First-principles data

Within DFT-PBEsol, rhombohedral zinc aluminum selenide Zn3Al2Se6 (R3) is found to have a bulk modulus of 45 GPa.
MgYCuZn (F-43m) (on the lattice of MgScCuZn) was studied in DFT (r2SCAN), where its lowest optical phonon at the zone centre (negative if imaginary) equals 125.3 cm⁻¹.
Within DFT-PBEsol, trigonal AlSiO3 (P-31m) is found to have a static dielectric constant of 7.2.
hexagonal potassium gallium germanide KGaGe (P6_3/mmc) was studied in PET-MAD-S 1.6+D3(BJ) (machine-learned potential) (remark: without LO-TO splitting), where its highest zone-center phonon frequency equals 279 cm-1.
Within DFT-PBEsol, rhombohedral Al5N3P2 (R-3m) is found to have a formation energy of -0.67 eV/atom.
Within DFT-PBEsol, tetragonal tantalum copper arsenide Ta2CuAs4 (P-4m2) is found to have a volume of 17.0 Å³/atom.
monoclinic cadmium strontium tungsten oxide Cd2SrWO6 (C2/m) was studied in hybrid DFT (HSE06), where its theoretical band gap equals 3.39 eV.
orthorhombic ordered Sn0.6Ge0.4 (Imm2) (P = 2 GPa) was studied in DFT (r2SCAN), where its longest distance from Sn to its first shell of neighbours equals 2.767 Å and its change in volume equals -3.548 %.
Within DFT (r2SCAN), monoclinic magnesium zinc cadmium sulfide Mg4ZnCdS6 (C2/m) (P = 5 GPa) (remark: without LO-TO splitting) is found to have a highest zone-center phonon frequency of 401 cm-1.
Within HISS, NiCo2Pt (P4/mmm) is found to have a bulk modulus of 154 GPa.
tetragonal KNa4CuO2Se (P4/mmm) was studied in WC (remark: doubtful), where its hole mass (harmonic mean over directions) equals 2.097 m_e.
monoclinic ordered BiSI0.75Cl0.25 (Cm) was studied in PET-OMat-S+D3(BJ) (machine-learned potential), where its formation energy equals -0.65 eV/atom.
Within DFT-PBEsol, triclinic ordered KInSi0.5Ge1.5O6 (P1) is found to have a formation energy of -1.94 eV/atom.
LaHO2 (P21/m) was studied in DFT-PBEsol, where its volume equals 13.1 Å³/atom.
cubic magnesium yttrium nitride MgY3N (Pm-3m) was studied in hybrid DFT (HSE06) (remark: without LO-TO splitting), where its highest zone-center phonon frequency equals 315 cm-1.
Within DFT (LDA), cubic MgZrIrGa intermetallic (F-43m) is found to have a bulk modulus of 161 GPa.